Simulation summary

We ran LAK on r2SCAN geometries on an In atom (bonded to 5 O; to 6 O without the defect; 2.58 Å from the defect) at interstitial H (charge -1; as a hydroxyl; nearest metals Zn at 2.3 Å, In at 2.6 Å, Zn at 2.9 Å, In at 2.9 Å and Ga at 2.9 Å) in InGaZnO₄ in a low-density amorphous state at 5.53 g/cm³ (remark: such values missed their lab check, which had only other elements; a learned potential made the glass; metals trap two of the electrons, and in HSE06 such forms are almost never as stable as charge +1) and found that its quadrupole coupling C_Q of ¹¹⁵In is 141 MHz.